Simulation summary

a-HfO$_2$ with an OH site density of 6.7 sites/nm², reaction O-H* + Hf(OiPr)4 → O-Hf(OiPr)3* + iPrOH (Hf(OiPr)4 = tetraisopropoxohafnium), surface cell area 2.39 nm², p = 10 Pa
functional: transition-state theory on HSE06-D3(BJ)//r2SCAN+rVV10
remark: not checked against measurements; one patch of a glass that a learned potential made
Arrhenius activation energy of desorption of the gaseous product (250 °C): 0.70 eV
log10 of the rate constant of desorption of the gaseous product in s⁻¹ (250 °C): 10.6